SSeW (P3m1), (0001) biaxial strain, ε = +0.8% by GFN1-xTB (tight binding) (remark: doubtful) → CBM effective mass 0.91 m0
21R-silicon carbide by PBEsol → CBM effective mass 0.51 m0 [observed: SiC (phase not stated): electron mass = 0.6 m_e]
alpha-Ga$_4$GeO$_8$ (C2/m), strained +2.25% in shear between [010] and [001] by r2SCAN → CBM effective mass 0.28 m0
selenium diiodide (SeI$_2$) (P4$_2$/mnm) by r2SCAN+D3(BJ) → CBM effective mass 0.50 m0
YAlO3 (P3m1) by PBEsol → CBM effective mass 0.38 m0
AgNa$_3$S$_2$ (Ibam) by r2SCAN → CBM effective mass 0.41 m0
KRbSe$_3$ (Cmc2$_1$), fixed RbKS$_3$ cell by r2SCAN → CBM effective mass 0.48 m0
Nb2O5 (Pbam) by LDA (remark: doubtful) → CBM effective mass 1.01 m0 [observed: Nb2O5 (α): electron mass = 4 m_e (oxygen-deficient, n-type, Seebeck effect)]
O$_2$SSeSr$_2$ (Cc), (001) biaxial strain, ε = +1% by PBEsol → CBM effective mass 0.76 m0
cubic perovskite BTO, +2% strain along the [111] axis, no transverse cell relaxation by r2SCAN → CBM effective mass 0.64 m0 [observed: unstrained BaTiO3 (phase not stated): electron mass = 10 m_e (smallest effective mass, slightly oxygen-deficient)]
ordered Ge$_{0.5}$Si$_{0.5}$C (P$\bar{4}$m2) by LDA → CBM effective mass 0.31 m0
ordered In$_{1.25}$Ga$_{0.75}$O$_3$ (P1), (001) biaxial strain, ε = -1% by PBE → CBM effective mass 0.15 m0
La$_2$O$_4$Zn (Cmce) by PBEsol → CBM effective mass 1.23 m0
alpha-tungsten(VI) oxide (P4/ncc), (100) biaxial strain, ε = -1.5% by PBE (remark: doubtful) → CBM effective mass 0.27 m0 [observed: unstrained WO3 (P21/c): electron mass = 0.9 m_e (298 K, approximate value)]
ordered SnGePI$_{0.5}$Br$_{0.5}$, sheet by PBE → CBM effective mass 0.21 m0
zinc-blende GaN (F-43m) by r2SCAN+D4 → CBM effective mass 0.18 m0 [observed: electron mass = 0.15 m_e (zincblende)]